## cubic Mn7Pd (Im-3m, no. 229)
PBEsol+DMFT results
largest local d moment surviving at long times in the paramagnet: 3.741 μB
largest instantaneous d-shell magnetic moment: 3.850 μB